[DFT (PBE)] LaIrSi3 (I4mm): near-Fermi-level density of states (DOS, window half-width ≈ 0.2 eV) = 0.316 states/eV per atom, direction-averaged Drude plasma frequency = 3.894 eV, basal-plane Drude plasma energy ħω_p = 3.909 eV, intraband plasma frequency ωp (E ∥ c) = 3.865 eV, directionally averaged resistivity–mean free path product = 19.41 10⁻¹⁶ Ω m², ρ0λ within the basal plane = 19.73 10⁻¹⁶ Ω m²
[RPBE+U] EuTe (Fm-3m) (remark: doubtful): near-Fermi-level density of states (DOS, window half-width ≈ 0.2 eV) = 0.036 states/eV per atom, spin polarisation in the vicinity of the Fermi level = 99.82 %
[DFT (PBEsol)] W5Nb (Cmmm): near-Fermi-level density of states (DOS, window half-width ≈ 0.2 eV) = 0.430 states/eV per atom
[MS2] TiTaVSi6 (P2): near-Fermi-level density of states (DOS, window half-width ≈ 0.2 eV) = 0.286 states/eV per atom
[DFT (PBEsol)] LiNiO2 (C2/m), +4.5% biaxial strain parallel to (100), zero out-of-plane strain (remark: doubtful): near-Fermi-level density of states (DOS, window half-width ≈ 0.2 eV) = 0.434 states/eV per atom
[DFT (PBEsol)] CuAl2 (P-3m1), on the lattice of NiAl2: near-Fermi-level density of states (DOS, window half-width ≈ 0.2 eV) = 0.237 states/eV per atom, direction-averaged Drude plasma frequency = 7.680 eV, basal-plane Drude plasma energy ħω_p = 8.375 eV, intraband plasma frequency ωp (E ∥ c) = 6.056 eV, directionally averaged resistivity–mean free path product = 9.771 10⁻¹⁶ Ω m², ρ0λ within the basal plane = 8.626 10⁻¹⁶ Ω m²
[DFT-LDA] WReS4 (P-6m2): near-Fermi-level density of states (DOS, window half-width ≈ 0.2 eV) = 0.609 states/eV per atom
[DFT (PBE)] HfMoN (P3m1): near-Fermi-level density of states (DOS, window half-width ≈ 0.2 eV) = 0.309 states/eV per atom, mean Fermi velocity ⟨vF⟩ = 5.729 10⁵ m/s
[LAK] ZrTiN2 (R-3m), ε_biax = -1% in the (0001) plane: near-Fermi-level density of states (DOS, window half-width ≈ 0.2 eV) = 0.356 states/eV per atom
[DFT-LDA] Mn6Cd2CN (P4/mmm): near-Fermi-level density of states (DOS, window half-width ≈ 0.2 eV) = 1.085 states/eV per atom, spin polarisation in the vicinity of the Fermi level = -6.53 %, highest spin magnetic moment among all atomic sites = 2.418 Bohr magnetons
[DFT (PBE)] Y2CrMnO6 (P-6m2), ε_biax = +1.2% in the (10-10) plane: near-Fermi-level density of states (DOS, window half-width ≈ 0.2 eV) = 0.232 states/eV per atom, spin polarisation in the vicinity of the Fermi level = 99.95 %, highest spin magnetic moment among all atomic sites = 3.615 Bohr magnetons, strain energy per atom = 2.392 meV per atom, average of the two in-plane principal stresses (tension taken as positive) = 2.744 GPa
[DFT (PBE)] Os6GeAs (R-3m): near-Fermi-level density of states (DOS, window half-width ≈ 0.2 eV) = 0.878 states/eV per atom
[DFT (PBE)] Bi2TiAlO6 (Fm-3m) (remark: doubtful): near-Fermi-level density of states (DOS, window half-width ≈ 0.2 eV) = 0.344 states/eV per atom
[optB88-vdW] TaWMo3P5 (P3m1), -0.8% biaxial strain in the (10-10) plane: near-Fermi-level density of states (DOS, window half-width ≈ 0.2 eV) = 0.394 states/eV per atom
[r2SCAN meta-GGA] Ag3CuNi2Sn2 (Pm) (remark: doubtful: the average over energy may be far from the value at the Fermi level itself, and can even change the other way): near-Fermi-level density of states (DOS, window half-width ≈ 0.2 eV) = 0.413 states/eV per atom
[DFT (PBEsol)] Pd2Ge (P63/mmc): near-Fermi-level density of states (DOS, window half-width ≈ 0.2 eV) = 0.535 states/eV per atom